formula	symmetry	method	lowest zone-center optical phonon frequency (negative if imaginary) [1/cm]
Ag2Zn8Ga	C2/m	PBEsol	54.84
intermetallic CoPtCu2	I4/mmm	PET-OMat-S (machine-learned potential)	138.9
ordered HgS0.5Se0.5	I-42d	PET-OMAD-S (machine-learned potential)	15.30
In4GaTe4Se	Imm2	PBEsol	23.94
La2YScO6	P21/c	SevenNet-0 (machine-learned potential)	70.90
Zn6Se5Te	P31m	PBEsol	51.03
intermetallic HfZr2Cu	P4/mmm	MACE-MPA-0 (machine-learned potential)	88.37
AcBr2I	Cmcm	MACE-MPA-0 (machine-learned potential)	40.52
tantalum molybdenum carbide (Ta3Mo3C4)	P4mm	PBEsol	71.40
CuI2Br	P21/m	PBEsol	24.71
PbGaIO6	P312	MACE-MPA-0 (machine-learned potential)	75.83
silver tin telluride (Ag2SnTe3)	Fdd2	PET-OMat-S (machine-learned potential)	18.75